At the r2SCAN level, Hf2TiWCrN5 (No. 44) (remark: doubtful: the cell and its end members may not have kept one structure) shows an energy of mixing from Cr2TiHf2N5 and W2TiHf2N5 in the Imm2 structure of 1.570 meV/atom.